DFT results

[r2SCAN+rVV10] RbPd2Se3 in P-3m1: hole mass (in the ab plane) = 0.81 m_e, hole mass (along c) = 35 m_e
[DFT (r2SCAN)] TiTaSi2Sb2 in P4mm: reflectance (450 nm) = 53 %, reflectance (550 nm) = 52 %, reflectance (633 nm) = 48 %, reflectance (650 nm) = 48 %